Simulation summary

Within GGA-PBEsol, cubic BaTiO3 (space group Pm-3m) (+1.5% uniaxial strain along [110]) is found to have a mean electron mass of 0.57 electron masses. When unstrained BaTiO3 (P4mm) is measured, the electron mass is 6.5 m_e. AlB3N4 (space group No. 44) (P = 1.5 GPa) was studied in rev-vdW-DF2, where its mean electron mass equals 0.57 electron masses. SiGe3O8 (space group C2) was studied in GGA-PBE, where its mean electron mass equals 0.50 electron masses. BInPSb (space group No. 160) was studied in GGA-PBE (remark: doubtful), where its mean electron mass equals 0.29 electron masses.